Simulation summary

With r²SCAN, we obtain for Zn₂Hg₃Se₂Te₃ (No. 8) a formation energy from the elements of -0.38 eV/atom.
Calculations on the (110) surface plane of Cr₃Si₄ (No. 139) (6.4 Å thick film) with LDA yield a WF of 4.73 eV.
With BEEF-vdW, we obtain for neutral V_La (site 1 of 2) in La₃Pt₄Ge₂ (No. 12) (27-atom simulation cell, with respect to the elemental phases) (remark: doubtful: it includes the strain energy of another functional's geometry) an energy of formation of 3.98 eV.
With HISS, we obtain for a freestanding sheet of CaOCl (No. 12) (1L) a valence band maximum below the vacuum level of 9.23 eV.
With r²SCAN, we obtain for Nb₁₀Sn₇ (No. 162) a near-Fermi-level density of states (DOS, window half-width ≈ 0.4 eV) of 0.603 states/eV per atom.
Calculations on Hg_Al (next to 6 Al, 3 Ta and 3 Ti) in Ti₃Ta₂Al₂C₃ (No. 160) (substitution level 1/8) with HSE yield an energy of substitution of 0.89 eV.
With r2SCAN+D4, we obtain for Tl_Cd (site 1 of 4) in Cd₄Zn₃Te₇ (No. 160) (substitution level 1/12) (remark: doubtful: it includes the strain energy of another functional's geometry) an energy of substitution of 1.38 eV.
Calculations on Ti₁₅VMo₈Co₈ (No. 216) with HSE yield a near-Fermi-level density of states (DOS, window half-width ≈ 0.4 eV) of 0.460 states/eV per atom.
Calculations on Cd_Cu in YCu₂Zn₃ (No. 191) (substitution level 1/12) with GGA-PBEsol yield an energy of substitution of 0.50 eV.
With EAM (force field), we obtain for the (112̄0) surface plane of Ta₇Mo (No. 166) (11.5 Å thick film) a surface energy per unit area of 2.03 J/m².
Calculations on the (110) surface of KSrBr3 (Cmcm) (12.6 Å film) with r²SCAN yield a surface energy per unit area of 0.31 J/m².
With rev-vdW-DF2, we obtain for Fe substituting for Ta in TaCr2 (Fd-3m) (1 in 8) (remark: doubtful: it includes the strain energy of another functional's geometry) an energy of substitution of 1.31 eV.